{"formula": "FeH", "sg": "Fm-3m", "xc": "DFT (r2SCAN)", "ΔV/V0 on H insertion (V0 = volume of the H-free host) [%]": 12.3, "average hydrogen binding energy [eV]": -0.02, "energy above competing phases after complete H removal [meV atom⁻¹]": 102, "abs(ΔV/V_empty) on insertion of its H [%]": 12.25}